Computed values

crystal; system; method; remark; result
R3c-LiTaO3, 180° wall on (10-10); X DW, +3% biaxial strain ⊥ P_s; LDA on r2SCAN+rVV10 geometries; "not checked against measurements; the cell's two walls differ"; "domain wall formation energy (DWE) 56.9 mJ/m²; ΔE‡ for a one-step displacement of the whole domain wall, per wall area 8.3 mJ/m²"
180° ferroelectric domain wall parallel to (010) in the polar orthorhombic (Pca2_1) phase of Zr0.75Hf0.25O2; with the tetragonal pattern kept and the polar layers shifted by half a cell, cations ordered with one Hf in each 12-atom cell; r2SCAN+rVV10; "not checked against measurements; the cell's two walls differ"; "domain wall formation energy (DWE) 309.8 mJ/m²; barrier to translate the whole wall by one step with each O remaining in its original cation tetrahedron 68.3 mJ/m²; electric field at which the rigid-wall migration barrier vanishes at 0 K, with oxygen staying inside its cation tetrahedron 3.4 MV/cm"
the 180° domain wall on (010) in polar orthorhombic (Pca21) HfO2; with the tetragonal pattern reversed and the polar layers in register, which is locally Pbca, strained across the polar axis by 0% along a and +3% along b; DFT (PBEsol); not checked against measurements; "domain wall formation energy (DWE) -6 mJ/m²; energy barrier for rigid translation of the entire wall by one step, O crossing the cation plane 254.3 mJ/m²; ΔP across the wall, with O crossing the cation plane 136.6 μC cm⁻²"
the 180° domain wall on (010) in polar orthorhombic (Pca21) Hf0.5Zr0.5O2; with the tetragonal pattern kept and the polar layers shifted by half a cell, cations ordered in planes that alternate along c, at -1% biaxial strain across the polar axis; DFT (PBEsol); not checked against measurements; "domain wall formation energy (DWE) 336 mJ/m²; barrier to translate the whole wall by one step with each O remaining in its original cation tetrahedron 85.7 mJ/m²; polarization step across the wall, oxygen staying in its cation tetrahedron 115.0 μC cm⁻²"
the head-to-tail 90° domain wall on (101) in polar orthorhombic (Pca21) ZrO2; a twin that exchanges a and c, by the operation (c,b,a); LDA on r2SCAN+rVV10 geometries; not checked against measurements; "domain wall formation energy (DWE) 354.8 mJ/m²; barrier to translate the whole wall by one step with each O remaining in its original cation tetrahedron 136.9 mJ/m²"
180° domain wall on the (10-10) plane in wurtzite AlN; IDB* (zigzag) inversion domain wall, biaxial strain -3% normal to the polar axis; LDA on r2SCAN+rVV10 geometries; not checked against measurements; "domain wall formation energy (DWE) 305.9 mJ/m²; ΔE‡ for a one-step displacement of the whole domain wall, per wall area 725.4 mJ/m²"
180° domain wall on the (21-30) plane in wurtzite ZnO; array of kinks spaced 2.5 cells apart on an IDB*, wall moves as the kinks move, +4% equibiaxial strain in the (0001) plane; DFT (PBEsol); not checked against measurements; "domain wall formation energy (DWE) 133.8 mJ/m²; ΔE‡ for a one-step displacement of the whole domain wall, per wall area 44.8 mJ/m²; polarization jump across the domain wall 137.0 μC cm⁻²"
the 180° domain wall on (11-20) in wurtzite SiC; the armchair inversion boundary, at +2% biaxial strain across the polar axis; LDA on r2SCAN+rVV10 geometries; not checked against measurements; "domain wall formation energy (DWE) 505.6 mJ/m²; ΔE‡ for a one-step displacement of the whole domain wall, per wall area 510.7 mJ/m²"
180° domain wall on the (11-20) plane in wurtzite BN; armchair IDB, -2% biaxial strain in the c-plane; LDA on r2SCAN+rVV10 geometries; not checked against measurements; "domain wall formation energy (DWE) 1092.7 mJ/m²; ΔE‡ for a one-step displacement of the whole domain wall, per wall area 1044.4 mJ/m²"
180° domain wall on the (11-20) plane in wurtzite GaN; armchair IDB, -1% biaxial strain in the c-plane; r2SCAN+rVV10; not checked against measurements; "domain wall formation energy (DWE) 423.8 mJ/m²; ΔE‡ for a one-step displacement of the whole domain wall, per wall area 343.5 mJ/m²; activationless field for motion of the whole domain wall at 0 K 27 MV/cm; polarization jump across the domain wall 276.6 μC cm⁻²"
180° domain wall on the (11-20) plane in wurtzite MgSe; armchair IDB, -3% biaxial strain in the c-plane; LDA on r2SCAN+rVV10 geometries; not checked against measurements; "domain wall formation energy (DWE) 123.7 mJ/m²; ΔE‡ for a one-step displacement of the whole domain wall, per wall area 127.5 mJ/m²"